formula, case, functional, remark, spin moment of the ferromagnetic slab after coating minus that before [μB per molecule]
bare Ni(111) surface, "ordered monolayer of the thiol C12H10S (R-SH → RS* + ½ H2, R = biphenyl-4-yl), 3.85 molecules per nm², 2 per cell", r²SCAN+rVV10 on rev-vdW-DF2 geometries, not checked against measurements; uncertain by about 0.2 μB, -0.3